According to r²SCAN, a Ga atom (bonded to 5 O; 3.92 Å from the defect) at an O vacancy (charge 0; the missing O was bonded to 3 In and 1 Ga; nearest metals In at 1.7 Å, Ga at 1.8 Å, In at 2.4 Å, In at 2.6 Å and Zn at 3.3 Å) in InGaZnO4 (amorphous, low density, 5.53 g/cm³) (remark: not checked against measurements; a learned potential made the glass; with the core hole its sign may differ) has an initial-state Ga 1s core-level binding energy shift relative to the Ga average in the defect-free film of 0.10 eV and an initial-state Ga 1s core-level binding energy shift relative to the same atom in the defect-free structure of 0.03 eV.
At the r²SCAN level, a Ga atom (with a share of the trapped electrons; neighbours O at 1.89, 1.94 and 1.95 Å; nearest metal In at 2.81 Å; 1.81 Å from the defect) at an O vacancy holding one H (charge -1; as H on metal; the missing O was bonded to 1 In, 2 Ga and 1 Zn; nearest metals Ga at 1.8 Å, In at 2.0 Å, In at 2.2 Å, Zn at 2.5 Å and In at 3.2 Å) in amorphous In-Ga-Zn-O (In:Ga:Zn = 1:2:1) (remark: not checked against measurements; a learned potential made the glass; the structure isn't a minimum in HSE06; metals trap two of the electrons, and in HSE06 such forms are almost never as stable as charge +1; without the cell's charged background, about 0.2 eV higher per unit of positive charge; with the core hole its sign may differ) shows an initial-state Ga 1s core-level binding energy shift relative to the Ga average in the defect-free film of -0.16 eV and an initial-state Ga 1s core-level binding energy shift relative to the same atom in the defect-free structure of -0.47 eV.